Calculated properties

[ωB97X-D3(BJ)] homogeneous gas reaction in which SnH₂Cl₂ and SiH₄ swap ligands to yield SnH₃Cl and SiH₃Cl: bond length r(Sn–Cl) (reactant 1, reacting bond) = 2.31 Å, Mayer bond index for the Sn-Cl bond that reacts in the first reactant = 0.98, Hirshfeld charge of Sn in the first reactant = 0.52 e, R_Si–H (reacting bond in reactant 2) = 1.48 Å, Mayer bond index for the Si-H bond that reacts in the second reactant = 0.96, Hirshfeld partial charge on the Si atom of the second reactant = 0.29 e
[ωB97X-D3(BJ)] the reactant complex of the gas-phase ligand exchange Sn(CH3)Cl + Al(CH3)3 → Sn(CH3)2 + Al(CH3)2Cl, singlet: Sn–Cl distance (bond broken in the reaction) = 2.36 Å, Sn-Cl MBO (bond broken on reaction) = 0.94, Al–C distance (bond broken in the reaction) = 2.04 Å, Al-C MBO (bond broken on reaction) = 0.81, Sn–C separation for the bond created by the reaction = 2.75 Å, Mayer bond order of the Sn–C bond formed in the reaction = 0.29
[ωB97X-D3(BJ)] gas-phase ligand exchange SnCl2 + Al(N(CH3)2)3 → Sn(N(CH3)2)Cl + Al(N(CH3)2)2Cl: bond length r(Sn–Cl) (reactant 1, reacting bond) = 2.35 Å, Mayer bond index for the Sn-Cl bond that reacts in the first reactant = 1.01, Hirshfeld charge of Sn in the first reactant = 0.49 e, R_Al–N (reacting bond in reactant 2) = 1.78 Å, Mayer bond index for the Al-N bond that reacts in the second reactant = 1.11, Hirshfeld partial charge on the Al atom of the second reactant = 0.58 e
[ωB97X-D3(BJ)] the gas-phase insertion SnCl2 + GeH2 → Sn(GeH2Cl)Cl: bond length r(Sn–Cl) (reactant 1, reacting bond) = 2.35 Å, Mayer bond index for the Sn-Cl bond that reacts in the first reactant = 1.01, Hirshfeld charge of Sn in the first reactant = 0.49 e
[ωB97X-D3(BJ)] an intermediate of the gas-phase ligand exchange SnCl2 + Al(C2H5)3 → Sn(C2H5)Cl + Al(C2H5)2Cl, singlet, with both the old and the new bonds: Sn–Cl distance (bond broken in the reaction) = 2.58 Å, Sn-Cl MBO (bond broken on reaction) = 0.52, Al–C distance (bond broken in the reaction) = 2.18 Å, Al-C MBO (bond broken on reaction) = 0.52, Sn–C separation for the bond created by the reaction = 2.39 Å, Mayer bond order of the Sn–C bond formed in the reaction = 0.54